ordered Si3.5Ge2.5C (C2, No. 5), neutral C-on-Ge antisite defect (site 3 of 3), 56-atom supercell, elemental reference states
functional: DFT-PBEsol
formation enthalpy: 1.68 eV

CaAuAl (Pnma, No. 62), neutral Ca vacancy, 24-atom supercell, elemental reference states
functional: DFT (r2SCAN)
formation enthalpy: 2.50 eV

Eu3B2O6 (R-3c), neutral B vacancy, 44-atom cell, from the pure elements
functional: DFT-PBEsol
formation enthalpy: -0.25 eV

InGa3Al2Sb6 (C2, No. 5), neutral Sb-on-Ga antisite defect (site 1 of 3), 36-atom supercell, elemental reference states
functional: PET-OMat-S (machine-learned potential)
formation enthalpy: 1.40 eV